DFT results

## In2PAs (space group R3m), (11-20) surface, 10.6 Å film
hybrid DFT (HSE06) results
calculated E_gap: 1.53 eV

## orthorhombic SnSiO₄ (space group Cmmm, #65)
AM05 results
calculated E_gap: 2.13 eV

## monoclinic Li₃Ga₂AlO₆ (space group C2/m, #12)
PBE+D3(BJ) results
calculated E_gap: 4.48 eV

## θ-alumina(100) surface (space group C2/m, #12), 11.5 Å thick layer
revPBE+D3(BJ) results
calculated E_gap: 4.52 eV
measured: bulk Al2O3 (θ, C2/m): band gap = 7.4 eV